## the reaction CH3CH2CH* → CH3CH2C* + H* on Al-terminated Ni2Al3(10-11)
optB88-vdW//rev-vdW-DF2 results
remark: not checked against measurements
reaction energy (each species adsorbed separately): -0.43 eV

## iodine transfer from adsorbed SiClI to the Si-terminated HfSi(210) surface (b < c < a setting) to form adsorbed SiCl
optB88-vdW//rev-vdW-DF2 results
remark: not checked against measurements
reaction energy (each species adsorbed separately): -0.19 eV

## SiO2 glass with six Si atoms per OH group (represented by Si36O75H6), reaction Si-OH + CH3OH → Si-OCH3 + H2O of one molecule with one Si-OH bond, at one 1.61 Å bond picked as typical, with the attacked Si bonded to 4 O, and the leaving O to 1 H and 1 Si at an angle of 123° to the bond
PBE0-D3(BJ) on r²SCAN+rVV10 geometries results
remark: the same calculation in r2SCAN+rVV10 missed its lab check on reaction energies; the glass is a bond-switching model
reaction energy (from the free gas and the empty glass, with the by-product removed to the gas, negative if favourable): 0.03 eV

## glassy As2Se3, reaction Se-Se + H2 → Se-H + H-Se of one molecule with one Se-Se bond, at one 2.37 Å bond picked as typical, with the attacked Se bonded to 1 Se and 1 As, and the leaving Se to 1 Se and 1 As at an angle of 101° to the bond
rev-vdW-DF2 on r²SCAN+rVV10 geometries results
remark: the same calculation in r2SCAN+rVV10 missed its lab check on reaction energies; a learned potential made the glass
reaction energy (from the free gas and the empty glass, negative if favourable): 0.20 eV